r2SCAN on r2SCAN+rVV10 geometries run on hydroxylated alpha-phase Al2O3 (0001) with 15.3 × 10¹⁴ bridging OH groups per cm², C atom (in C2H6Al; bonded to 3 H and Al; one of 2 alike) of the adsorbed product of the step O-H* + AlMe3 → O-AlMe2* + CH4, surface coverage 0.73 nm⁻² (remark: the product may have lower forms) finished: ground-state partial charge on C from Bader analysis = -0.68 e, net Bader charge of the core-ionized carbon atom, core-hole charge included = -1.33 e, Bader electrons gained by the adsorbate upon core-hole creation (overestimates the charge transfer) = 0.09, spread of the C 1s initial-state shifts across like atoms (highest minus lowest) = 0.17 eV